AgRu$_{3}$Si$_{4}$Yb$_{2}$ in C222
functional: DFT-PBEsol
longitudinal sound speed in the polycrystalline material: 5.155 km/s
S-wave velocity of the polycrystalline material: 2.835 km/s
elastic Debye temperature θ$_{D}$: 369.3 K

GaInAsSb in P3m1
functional: DFT-PBEsol
minimum optical phonon frequency ω$_{min}$ at the Γ point (imaginary modes negative): 25.51 cm^-1